Calculations on Sb(Sn) in SnGaPt₆ (P4/mmm) (substitution level 1/4) with PET-MAD-S 1.6 (machine-learned potential) yield a substitution energy E_sub of 0.61 eV.

With PBE, we obtain for LiNbO3-type TaLiO₃(112̄0) surface (film thickness 10.4 Å) a mean distance to the closest neighbouring atom of 1.906 Å, a height difference between the highest and lowest nuclei in the film of 9.836 Å and a minimum atomic pair distance r_min of 1.804 Å.

With rev-vdW-DF2, we obtain for CdCa₂C₃N₆ (C2/m) an electron effective mass of 0.94 m0.

Calculations on LuSc7Te (P-6) with SevenNet-0 (machine-learned potential) yield a bulk modulus B0 of 63 GPa.

Calculations on In substituting for Cd (4-fold site) in CdSc2O4 (R3m) (1 in 4) with RPBE (remark: doubtful: it includes the strain energy of another functional's geometry) yield a substitution energy E_sub of 0.68 eV.

With MACE-MPA-0 (machine-learned potential), we obtain for CdRh₂La₂(100) surface (P4/mbm) (film thickness 7.6 Å) an E_surf of 0.87 J/m^2.

With PBE, we obtain for the (100) surface of YIrCoSi2 (I-4m2) (9.9 Å film) an E_surf of 2.07 J/m^2.

Calculations on bcc Au(111) surface (film thickness 16.2 Å) with LDA yield an electronic DOS in a window of about ±0.2 eV centered on the Fermi energy of 0.241 states/eV per atom.

With PBE, we obtain for Zn(Ga) in Pb₂GaHg₂Pt (R3̄m) (substitution level 1/4) an electronic DOS in a window of about ±0.4 eV centered on the Fermi energy of 0.374 states/eV per atom.

Calculations on a thin film exposing the (0001) face of Ni₂Fe₃ (≈8-Å-thick layer, film plane {111} in the underlying cubic frame, outermost Fe exchanged for W) with PBEsol yield an electronic DOS in a window of about ±0.2 eV centered on the Fermi energy of 1.180 states/eV per atom, a spin polarization near the Fermi level of -23.82 % and a highest spin magnetic moment among all atomic sites of 2.507 μ_B.

With PBE+D3(BJ), we obtain for an atomically thin sheet of WSeS (P3̄m1) (2-layer) a cleavage energy Ecl of 0.57 J/m^2.

Calculations on neutral Va(Si) (site 3 of 4) in MoW₃Si₈ (P2/m) (24-site supercell, all Δμ = 0 relative to the elemental phases) with PBEsol yield an E_form of 3.04 eV.